According to r2SCAN ΔSCF on r2SCAN+rVV10 geometries, a C atom (in CH3; bonded to 3 H, and to Si of the surface) of reacted InMe3 (split into C2H6In (on O) and CH3 (on Si)) on dried amorphous SiO2 substrate with exposed, strained silicon sites and 1.4 × 10¹⁴ free OH groups per cm² (surface coverage 0.69 nm⁻²) (remark: not checked against measurements; one small patch, and a learned potential made the glass; the surface is metastable, as it has a lower form; other products may be lower) has a C 1s BE shift relative to C coordinated to 3 H and one In in trimethylindium (TMI) vapor of 1.26 eV, an initial-state part of the C 1s shift (relative to C bonded to 3 H and In in gaseous InMe3) of 1.44 eV and a final-state (screening) part of the C 1s shift (relative to C bonded to 3 H and In in gaseous InMe3) of -0.18 eV.